DFT results

underdense amorphous InGaZnO4 of density 4.75 g/cm³, O atom (bonded to 3 In; 3.34 Å from the defect) at an O vacancy holding one H (charge +1; as H on metal; the missing O was bonded to 2 In, 1 Ga and 1 Zn; nearest metals Ga at 2.0 Å, In at 2.0 Å, In at 2.5 Å, Zn at 2.8 Å and Zn at 3.5 Å) | HSE06 on r²SCAN geometries (remark: such values missed their lab check; a learned potential made the glass) | ¹⁷O quadrupole coupling constant (C_Q): 6.14 MHz